Computed values

PET-OMat-S (machine-learned potential) predicts that Mo1 N1 Sc3 (Pm-3m, no. 221) has a shear modulus (Hill average) of 54.89 GPa, a Young's modulus (Hill average) of 141.8 GPa, an elastic constant C11 of 181.4 GPa, an elastic constant C12 of 79.13 GPa and an elastic constant C44 of 57.56 GPa. MACE-MPA-0 (machine-learned potential) gives Cd1 Cu1 O4 Zn2 (Pm, no. 6) a shear modulus (Hill average) of 25.56 GPa, a Young's modulus (Hill average) of 71.25 GPa, a Poisson's ratio (Hill average) of 0.394, a longitudinal speed of sound in a polycrystal of 5.012 km/s, a transverse speed of sound in a polycrystal of 2.099 km/s and an elastic Debye temperature of 298.6 K. PET-OMAD-S (machine-learned potential) predicts that InBGaAl2As5 (R3m) has a shear modulus (Hill average) of 35.29 GPa, a Young's modulus (Hill average) of 90.52 GPa, an elastic constant C11 of 114.7 GPa, an elastic constant C12 of 46.45 GPa, an elastic constant C13 of 37.68 GPa and an elastic constant C33 of 154.3 GPa. PET-OMat-S (machine-learned potential) gives InAl2NAs2 (Imm2) a shear modulus (Hill average) of 37.87 GPa, a Young's modulus (Hill average) of 98.23 GPa, a Poisson's ratio (Hill average) of 0.297, a Vickers hardness (empirical estimate) of 5.718 GPa, a longitudinal speed of sound in a polycrystal of 5.370 km/s and a transverse speed of sound in a polycrystal of 2.886 km/s.